DFT results

α-Na2O4U(100) surface (14.2 Å slab) was studied in PBEsol+U+D3(BJ), where its ionisation energy equals 5.9 eV.
AgAl4Ni3(110) surface (P4/mmm) (8.1 Å slab) was studied in r2SCAN, where its work function equals 4.7 eV.
Pb4S5Sn(100) surface (I4/m) (9.3 Å slab) was studied in r²SCAN+rVV10 (remark: doubtful: the cells may differ in a second way, such as a distortion that only some of them made, so their differences needn't come from the stated change), where its surface energy σ equals 0.4 J/m2.
The neutral point defect V_Ge in GeHf (Fm-3m) (periodic cell with 32 atoms) was studied in LDA, where its density of states within about 0.4 eV of the Fermi energy equals 0.325 states/eV per atom.